Simulation summary

Q: What does HSE06 give for a sheet of monoclinic CdZnP2S6 [C2] (1-layer)?
A: The calculated smallest direct gap is 3.722 eV.

Task: estimate the PET-OMat-S (machine-learned potential) result for trigonal Ti3CN2 [P-3m1].
Answer: volume 9.8 Å³ per atom